Computed values

[r²SCAN] tetragonal BaMnAsBi (space group I-4m2), on the lattice of BaMnSbBi: largest local magnetic moment (spin contribution) = 4.155 μB
[MACE-MPA-0+D3(BJ) (machine-learned potential)] orthorhombic ordered Sn0.25Ge0.5Si0.25O2 (space group Pmmm), +2% uniaxial strain along [010]: strain energy = 4.733 meV/atom, uniaxial stress σ (positive in tension) = 7.558 GPa
[r2SCAN+D3(BJ)] beta-quartz GeO2 (remark: doubtful): harmonic mean of the directional hole effective masses = 3.480 m₀
[GGA-PBEsol] trigonal CoPdCu (space group P-3m1), -0.75% biaxial strain in the (0001) plane (remark: doubtful): strain along the (0001) plane normal = 0.586 %